DFT-r2SCAN gives yttrium cobalt platinum carbide (Y$_{2}$CoPtC) in P4/mmm a (ρλ)_c of 7.247 10⁻¹⁶ Ω m².
DFT-r2SCAN gives Mg3Zr in P4/mmm a (ρλ)_c of 31.64 10⁻¹⁶ Ω m².
DFT-PBEsol gives the W-Pt-Ru compound WPtRu in P4/nmm a (ρλ)_c of 33.54 10⁻¹⁶ Ω m², a Voigt-Reuss-Hill Poisson ratio ν$_{VRH}$ of 0.308, an isotropic aggregate V$_{P}$ of 5.184 km s⁻¹, a transverse sound velocity v$_{t}$ of the polycrystalline aggregate of 2.730 km s⁻¹ and a θ$_{D}$ from elastic constants of 371.1 K.
DFT-r2SCAN predicts that the Sr-Ir-Ga-Sn compound Sr$_{2}$Ir$_{2}$GaSn in P4mm has a (ρλ)_c of 28.53 10⁻¹⁶ Ω m².
DFT-r2SCAN predicts that the Cu-In compound CuIn$_{2}$ in P4/nmm (lattice fixed to that of AuIn$_{2}$) has a (ρλ)_c of 10.37 10⁻¹⁶ Ω m².
DFT-r2SCAN predicts that LaAg2Al3 in P6/mmm has a (ρλ)_c of 23.11 10⁻¹⁶ Ω m².
DFT-PBEsol predicts that the Al-Ru-Ga compound Al$_{2}$RuGa$_{3}$ in R$\bar{3}$m (lattice fixed to that of Mg$_{2}$RuGa$_{3}$) has a (ρλ)_c of 16.35 10⁻¹⁶ Ω m².
DFT-r2SCAN predicts that Ba2Al3Si in P-6m2 has a (ρλ)_c of 156.0 10⁻¹⁶ Ω m².
DFT-r2SCAN gives the Mg-Y-Ni-Ga compound MgYNi$_{2}$Ga$_{2}$ in P$\bar{3}$m1 a (ρλ)_c of 15.77 10⁻¹⁶ Ω m².
DFT-r2SCAN gives the Y-Ga compound Y$_{2}$Ga in I4/mcm a (ρλ)_c of 12.85 10⁻¹⁶ Ω m².
DFT-r2SCAN predicts that the Mg-Zr-Pd compound Mg$_{2}$ZrPd in P4/mmm has a (ρλ)_c of 15.70 10⁻¹⁶ Ω m².
DFT-r2SCAN predicts that the Ca-Cu-Au compound CaCu$_{2}$Au$_{3}$ in P6/mmm (lattice fixed to that of CaCu$_{2}$Zn$_{3}$) has a (ρλ)_c of 8.039 10⁻¹⁶ Ω m².